PBE+D3(BJ) run on ordered W₀.₅Mo₀.₅S₁.₅Te₀.₅ (#156) finished: a = 3.228 angstrom, lattice parameter c = 12.50 angstrom
PW91 run on In₅GaP₆ (#157), (101̄0) surface, t_film = 18.7 Å finished: IP = 5.16 eV
HSE06 run on Al4PAsSb2 (Cm), (010) surface, 4.1 Å film finished: calculated minimum vertical band gap = 2.605 eV
PBE run on alpha-Ge, (111) surface, 16.4 Å thick hydrogen-passivated film (remark: doubtful: it includes the strain energy of another functional's geometry) finished: surface energy referenced to the bulk and molecular H₂ = 0.206 J m-2